Computed values

Within HSE06-D3(BJ)//r2SCAN+rVV10, the etch step (*O)2SiCl2 + Cl2(g) → (*O)SiCl3 + *OCl (Cl2 breaking the Si-O back bond) on α-quartz SiO2(0001) with a silanol number of 9.7 OH/nm² (all geminal) (A_cell = 1.44 nm²) (remark: r2SCAN+rVV10 missed its lab check on barriers; a lower path may exist) is found to have an activation barrier (from the adsorbed state) of 2.89 eV, a transition-state energy (relative to the separated reactants) of 2.63 eV, a reverse barrier of 0.41 eV and an overall barrier (largest rise from any state to a later one) of 2.89 eV.
The reaction BH2* + H* → BH* + H2(g) (elimination from an adsorbed fragment; the group's H leaves with the other site's H) at the two atoms of one dimer (Si-BH2 and Si-H) on hydrogen-passivated (2×1) reconstruction of the silicon (001) surface, outside the reaction site (in-plane supercell area 2.36 nm²) was studied in HSE06-D3(BJ)//r2SCAN+rVV10 (remark: not checked against measurements), where its activation barrier equals 2.77 eV.